anti-ReO3 tricopper nitride | GGA-PBEsol | lowest optical phonon frequency at Γ (imaginary shown as negative) 91.50 1/cm
AcBr2I (Cmcm) | GGA-PBEsol | lowest optical phonon frequency at Γ (imaginary shown as negative) 40.99 1/cm
RhCu4Al5 (P4/m) | GGA-PBEsol | lowest optical phonon frequency at Γ (imaginary shown as negative) 101.5 1/cm | e-ph resistivity at 300 K (I ∥ ab) 10.66 μΩ·cm | phonon-limited resistivity along the c axis at 300 K 9.871 μΩ·cm | electron-phonon interaction constant lambda 0.327 | electronic mean free path ℓ at 300 K 15.72 nm
BaAlSnH (P3m1), on the lattice of SrAlSnH | r²SCAN | average distance from each atom to its closest neighbor 2.177 Å | average Ba-site bond length (3 nearest neighbors) 2.648 Å
LaScTa2O8 (C2), -1% biaxial strain in the (100) plane | GGA-PBEsol | static ε_r 30.2
VMgO3 (Cmcm), +1.6% biaxial strain in the (100) plane | HISS | lowest optical phonon frequency at Γ (imaginary shown as negative) 114.8 1/cm
PtSr2H4 (I4/mmm) | GGA-PBEsol (remark: without LO-TO splitting) | highest optical phonon frequency at Γ 1990 1/cm
MoNbB2 (Pmc21) | GGA-PBEsol | density of states N(E) averaged over approximately E_F ± 0.2 eV 0.417 states/eV per atom | G_H 189.0 GPa | modulus of elasticity (Hill average) 469.0 GPa | Poisson's ratio (Voigt–Reuss–Hill average) 0.241 | longitudinal acoustic velocity (polycrystalline average) 8.229 km s⁻¹ | speed of sound (shear waves, polycrystal) 4.807 km s⁻¹
NaCl-type baria, -1.2% biaxial strain in the (001) plane | DFT-LDA | lowest optical phonon frequency at Γ (imaginary shown as negative) 46.53 1/cm | average ε_∞ 4.326 | mean long-wavelength refractive index 2.080 | linear birefringence (e-ray index minus o-ray index) -0.014; vs measured: unstrained BaO (Fm-3m): electronic permittivity = 4 (298 K); unstrained BaO (rock-salt, Fm-3m): refractive index = 1.98 (at 589 nm)
CsSnGaF6 (P1) | GGA-PBEsol (remark: doubtful) | average distance from each atom to its closest neighbor 2.056 Å | minimum first-shell coordination distance d_min of F 1.846 Å
TiSi2O6 (C2) | GGA-PBEsol (remark: doubtful: two programs disagree under PBEsol) | average linear thermal expansion coefficient at 300 K 13.04 ppm/K
Co5Nb (Cmmm) | DFT-LDA (remark: doubtful: it includes the strain energy of another functional's geometry) | E_form -0.05 eV/atom
Zn5S4Se (R3m) | GGA-PBEsol | computed smallest valence-to-conduction band gap at the same k-point 1.541 eV
ZnCuLaMg (Imm2) | AM05 | density of states N(E) averaged over approximately E_F ± 0.4 eV 0.547 states/eV per atom
chalcopyrite zinc tin diarsenide (I-42d), -1.6% uniaxial strain along [001] | GW (G0W0 from HSE06) | computed band gap 0.74 eV; vs measured: unstrained ZnSnAs2 (I-42d): band gap = 0.73 eV
SnFe2Ti (Fm-3m), on the lattice of TiRu2Sn | GGA-PBEsol (remark: doubtful; without LO-TO splitting) | highest optical phonon frequency at Γ 198 1/cm
Zr2PdH2 (I4/mmm) | GGA-PBEsol | volume per atom 12.5 Å³/atom
W5TiSb2 (P-4m2) | r²SCAN | volume per atom 16.6 Å³/atom
AlNaSe2 (C2/c), +1.6% biaxial strain in the (001) plane, other dimensions held | GLLB-SC | computed band gap 5.00 eV
AsTeCl (P63mc) | GAM (remark: doubtful: it includes the strain energy of another functional's geometry) | E_form -0.27 eV/atom
Na2BrCl (Cmmm) | GGA-PBEsol | volume per atom 33.5 Å³/atom
IrRuMoO6 (P3m1), +0.5% biaxial strain in the (0001) plane | r²SCAN | volume per atom 9.7 Å³/atom
PbSr2S4 (P21/m) | r2SCAN+rVV10 | volume per atom 27.3 Å³/atom
ZnZrHf (P63/mmc), on the lattice of HfZrAl | r²SCAN | ρλ along the c-axis 7.894 10⁻¹⁶ Ω m²
Cd2Sn2As2BiSb (C2) | SevenNet-l3i5+D3(BJ) (machine-learned potential) (remark: without LO-TO splitting) | highest optical phonon frequency at Γ 198 1/cm
NiIrMnV (Pmmm), +2% uniaxial strain along [100] | r2SCAN+rVV10 (remark: doubtful) | volume per atom 12.7 Å³/atom
barium zinc oxide (P3121), -3% uniaxial strain along [1-100], other dimensions held | PET-MAD-S 1.6 (machine-learned potential) (remark: without LO-TO splitting) | highest optical phonon frequency at Γ 670 1/cm
Pt3BaSi2 (P6/mmm) | HSE | density of states N(E) averaged over approximately E_F ± 0.2 eV 0.484 states/eV per atom
LiNbO3 (P4mm) | HSE | unit-cell parameter a 3.883 Å | c 4.117 Å | ρ_calc 3.954 g cm⁻³ | average distance from each atom to its closest neighbor 1.909 Å | minimum distance from Nb to any other atom 1.764 Å; vs measured: LiNbO3 (trigonal 3m, R3c): density = 4.64 g/cm³ (single crystal)
GeSi5C2 (Amm2) | GFN1-xTB (tight binding) | density of states N(E) averaged over approximately E_F ± 0.2 eV 0.153 states/eV per atom
lanthanum orthovanadate (I41/a) | HSE | ρ_calc 5.250 g cm⁻³ | average distance from each atom to its closest neighbor 1.840 Å | unit-cell parameter a 5.185 Å | c 11.95 Å | average nearest-neighbor distance around La (CN = 8) 2.525 Å
Rb2SeCl4I2 (I4/m) | DFT-LDA | m_e* 0.41 m_e